Calculated properties

Task: estimate the PBEsol ΔSCF on r2SCAN+rVV10 geometries result for a C atom (in C9H9O3Ru; bonded to O and Ru) of the adsorbed product of the step Ru(dmbd)(CO)3 → C9H9O3Ru* + H* (Ru(dmbd)(CO)3 dissociates at a C-H bond of one of the diene's methyls; dmbd = 2,3-dimethylbutadiene) on 0.25 ML O(fcc)/Pt(111)-(2×2) (surface concentration Γ = 0.94 nm⁻²) (remark: its lab check passed, but had no case like this; the program warned about the relaxation's electronic state; the product may have lower forms).
Answer: C 1s core-level binding energy (CLBE, Fermi-level reference, aligned to one measured peak) 286.34 eV